gas-phase ion-pair formation e⁻ + MoCl5(NHMe2) → MoCl4(NHMe2)⁺ + Cl⁻ + e⁻ by r2SCAN-D4//ωB97X-D3(BJ) (remark: not checked against measurements) => thermochemical reaction threshold ΔE(0 K) 6.40 eV
fragmentation of gaseous Te(CF3)2 into Te(CF3) and CF3⁻ upon electron capture by PBE0-D3(BJ)//ωB97X-D3(BJ) (remark: not checked against measurements) => thermochemical reaction threshold ΔE(0 K) 0.58 eV